{"formula": "3C-silicon carbide", "case": "vanadium dopant on a C site, Q = +1 e, N_unpaired = 2, V shifted off the lattice site (quasi-interstitial with adjacent vacancy), free-carrier scattering omitted, N_defect = 1 x 10^20 cm^-3", "xc": "r2SCAN + T-matrix and Boltzmann transport", "remark": "this method missed its lab check on dopants that give free carriers; the defect's scattering is probably a little low; leaves out scattering by the defect's spin or reorientation; may not be converged in the phonon mesh", "lattice thermal conductivity at 300 K (with only the defect's force-constant change) [W/(m K)]": 180}
{"formula": "RuSi", "sg": "Pm-3m", "case": "dissolved Al, rich limits set by the pure elements or spontaneous vacancies, ignoring other compounds", "xc": "PBEsol on r2SCAN geometries", "remark": "the same calculation in r2SCAN missed its lab check", "equilibrium activation energy of diffusion by Si vacancies, from its most stable site (Ru-rich) [eV]": 2.64, "equilibrium activation energy of diffusion by Si vacancies, from its most stable site (Si-rich) [eV]": 3.56}